DFT results

With r2SCAN, we obtain for tetragonal TiSn$_{2}$ (I4/mcm) a DOS at E$_{F}$ of 0.37 per eV per atom.